Formula  Symmetry  Case  Theory  Remark  E_form [eV/atom]
MgSc₅SnZr  Amm2  -  DFT-LDA  -  -0.23
La3YPo4  Pm-3m  -  DFT (PBEsol)  -  -1.17
Hf2ZrSn2S10  Cm  sheet, 1 layer  GAM  doubtful: it includes the strain energy of another functional's geometry  -0.73
Ga₂STe  P6₃mc  2D slab, thickness 1 layer  r2SCAN+D3(BJ)  -  -0.49